Crystal	Symmetry	Case	Theory	Remark	Hole mass (harmonic mean over directions) [m_e]
Pb2ZrSnO6	P4/mmm	-	TPSS	doubtful	1.613
Hf2 O7 Sc1 Y1	C2, no. 5	-	RPBE	doubtful	2.071
Hf1 Mg4 O8 Sn1	P2/m, no. 10	-	DFT-PBEsol	doubtful	1.412
Cu1 Ga1 O4 Si1	Cc, no. 9	biaxially strained by +0.5% in the (001) plane	DFT-r2SCAN	doubtful	4.896